* PtCu2 (space group I41/amd), (110) surface, 7.8 Å film: DFT (r2SCAN) density of states within about 0.2 eV of the Fermi energy 0.576 states/eV per atom